First-principles data

[r2SCAN] Mg5ZnSSe2Te3 [Pm]: directionally averaged hole effective mass (harmonic mean) = 0.706 mₑ, Γ-point frequency of the computational cell's topmost phonon branch = 319.7 cm^-1, ΔH_mix relative to Zn6SSe2Te3 (Pm) and Mg6SSe2Te3 (Pm) = 19.56 meV atom⁻¹
[r2SCAN] SrV2PdSe8 [P-3]: directionally averaged hole effective mass (harmonic mean) = 0.853 mₑ
[WC] LiTiRhSi [F-43m] (remark: doubtful): directionally averaged hole effective mass (harmonic mean) = 1.117 mₑ
[LDA] K3HCl2 [P-3m1]: directionally averaged hole effective mass (harmonic mean) = 4.594 mₑ
[rVV10] Ga2Te5 (digallium pentatelluride) [Cmc21] (remark: doubtful): directionally averaged hole effective mass (harmonic mean) = 0.484 mₑ
[r2SCAN] Ba2SrS3 [Immm]: directionally averaged hole effective mass (harmonic mean) = 0.613 mₑ
[PBEsol] LiSc2BiO6 [R3] (remark: doubtful): directionally averaged hole effective mass (harmonic mean) = 2.792 mₑ
[PBEsol] YTaO4 [C2/m] (remark: doubtful: two programs disagree under PBEsol): directionally averaged hole effective mass (harmonic mean) = 7.887 mₑ
[r2SCAN+D3(BJ)] Zn2SnSe4 [I-42m]: directionally averaged hole effective mass (harmonic mean) = 0.401 mₑ
[PBEsol] LuBiV2O8 [I-4m2]: directionally averaged hole effective mass (harmonic mean) = 1.219 mₑ, G_H = 45.46 GPa, VRH-averaged elastic modulus E = 122.5 GPa, Γ-point frequency of the computational cell's topmost phonon branch = 881.7 cm^-1, ΔH_mix relative to BiVO4 (I41/amd) and LuVO4 (I41/amd) = 10.49 meV atom⁻¹, isotropic Poisson ratio (VRH) = 0.347
[LDA] CsClI6 [R-3m] (remark: doubtful: the gap is so narrow that the bands may be inverted): directionally averaged hole effective mass (harmonic mean) = 1.116 mₑ
[mBJ] AlAsO4 [Fd-3m]: directionally averaged hole effective mass (harmonic mean) = 1.940 mₑ
[r2SCAN] YLiO2 [P63/mmc]: directionally averaged hole effective mass (harmonic mean) = 1.394 mₑ
[r2SCAN] Sb2OSeS [P1] (remark: doubtful): directionally averaged hole effective mass (harmonic mean) = 0.691 mₑ
[LAK] In4AlP4Sb [R3m]: directionally averaged hole effective mass (harmonic mean) = 0.268 mₑ
[r2SCAN] Ba2Ac2O4IBr [Amm2] (remark: doubtful): directionally averaged hole effective mass (harmonic mean) = 1.916 mₑ
[vdW-DF3-opt2] BiSbTe2Cl2 [Pm]: directionally averaged hole effective mass (harmonic mean) = 0.767 mₑ
[HSE06+D3(BJ)] Sc3H2FBr3I3 [Cm] (remark: doubtful): directionally averaged hole effective mass (harmonic mean) = 0.722 mₑ
[r2SCAN] Mg3ZnO2S2 [Pmm2] (remark: doubtful): directionally averaged hole effective mass (harmonic mean) = 0.572 mₑ
[r2SCAN] BaSr2CaSe4 [Cmmm]: directionally averaged hole effective mass (harmonic mean) = 0.474 mₑ, Γ-point frequency of the computational cell's topmost phonon branch = 196.8 cm^-1, ΔH_mix relative to Ba3CaSe4 (Cmmm) and Sr3CaSe4 (Cmmm) = -2.651 meV atom⁻¹
[PBEsol] AgAlSTe [I212121]: directionally averaged hole effective mass (harmonic mean) = 0.472 mₑ
[r2SCAN] CaGa2B2O7 [R32] (remark: doubtful): directionally averaged hole effective mass (harmonic mean) = 6.981 mₑ
[PBEsol] CdPb2Zn2Se5 [R3m]: directionally averaged hole effective mass (harmonic mean) = 0.538 mₑ
[PBEsol+U] MgNb2O6 (magnesium niobate) [Amm2] (remark: doubtful): directionally averaged hole effective mass (harmonic mean) = 4.184 mₑ
[r2SCAN] Cs6Te2SeS [P3]: directionally averaged hole effective mass (harmonic mean) = 1.408 mₑ
[PBEsol] PbZnSeTe [R3m]: directionally averaged hole effective mass (harmonic mean) = 0.336 mₑ
[r2SCAN] BiSbNb2O8 [I-4]: directionally averaged hole effective mass (harmonic mean) = 1.601 mₑ, Γ-point frequency of the computational cell's topmost phonon branch = 775.1 cm^-1
[r2SCAN] Mg2Zn3Se4Te [R3m]: directionally averaged hole effective mass (harmonic mean) = 0.468 mₑ
[LAK] LiAgB2S4 [I-4] (remark: doubtful): directionally averaged hole effective mass (harmonic mean) = 1.181 mₑ
[LDA] RbAg2Cl3 [Immm]: directionally averaged hole effective mass (harmonic mean) = 0.875 mₑ
[LAK] Mg2SnPbPAs3 [P1]: directionally averaged hole effective mass (harmonic mean) = 0.208 mₑ
[r2SCAN+D3(BJ)] Bi7SbO12 [P1]: directionally averaged hole effective mass (harmonic mean) = 1.108 mₑ